Computed values

formula & space group & case & method & remark & result \\
\hline
the gas-phase dissociation Sc(vinyl)Cl2⁺ (rearranged) → ScCl2 + C2H3⁺ & - & - & ωB97M-V//ωB97X-D3(BJ) & not checked against measurements; unsure, as CCSD(T) disagrees & E_diss at 0 K 2.86 eV \\
OH-terminated α-cristobalite SiO2(101) bearing 4.9 single Si–OH groups per square nanometer & - & B atom (in B2H5; bonded to 3 H and B, and to O of the surface) of the adsorbed product of the step O-H* + B2H6 → O-B2H5* + H2, θ = 0.61 nm⁻² & HSE06 ΔSCF on r2SCAN+rVV10 geometries & its lab check passed, but had no case like this; the product may have lower forms & binding energy Eb of the boron 1s level with respect to the vacuum level of the surface without adsorbates (calibrated to one measured line) 197.55 eV \\
one Ga atom on free-standing monolayer GaSe with one Se vacancy in the upper face & - & where it lands from above, in a periodic sheet of 63 atoms & HSE06+rVV10 on r2SCAN+rVV10 geometries & - & E_HOMO vs. vacuum level on the side with the atom -5.35 eV; LUMO level, with the atom-side vacuum level as zero -4.30 eV \\
Ir (iridium) & Fm-3m, no. 225 & one oxygen atom captured by a single vacancy, vacancy creation plus O insertion from an O2 gas reservoir, O–Ir coordination number 3 & RPBE on rescaled r2SCAN geometries & not checked against measurements & energy of solution ΔE_sol (ZPE not included) 2.08 eV; dissolution energy with r2SCAN zero-point correction 2.13 eV \\
Al7BN8 & Cm, no. 8 & Sb(Al) center, chemically ordered alloy, 4b site, 4 N neighbors, mean bond length 1.90 Å & DFT-r2SCAN & - & shortest Sb–N bond length, q = 0 2.07 Å; Sb displacement from the ideal lattice site, charge state 0 0.34 Å; shortest Sb–N bond length, q = -2 2.15 Å; Sb displacement from the ideal lattice site, charge state -2 0.37 Å; shortest Sb–N bond length, q = -3 2.22 Å; Sb displacement from the ideal lattice site, charge state -3 0.45 Å \\
one extra H2O molecule (intact or dissociated into two OH groups) in amorphous In-Ga-Zn-O (In:Ga:Zn = 10:1:1) & - & at a site beside a void where it rests at charge 0 as two hydroxyls, with O bonded to In at 2.12 Å, In at 2.14 Å, and O bonded to In at 2.12 Å, In at 2.18 Å, Fermi level at the conduction band minimum, against water vapour & DD-PBE0 & a learned potential made the glass; not checked against measurements, and a related check on crystals missed; without dispersion; one site in one model & formation energy in charge state 0 -1.23 eV \\
BCl3(ads) → BCl2(ads) + Cl(ads) on the Cu(111) surface & - & - & harmonic transition-state theory on RPBE//rev-vdW-DF2 & - & log10(k_rev/s⁻¹) at 300 °C, per site at unit coverages 7.9; reactive sticking coefficient at 300 °C (log10) -11.5 \\
the reaction Mo(CH2CHCH2)(CO)* → Mo(CH2CHCH2)* + CO* on Mo(110) & - & - & optB88-vdW//rev-vdW-DF2 & the same calculation in rev-vdW-DF2 missed its lab check & ETS − EIS, with the adsorbed reactant as initial state 0.95 eV \\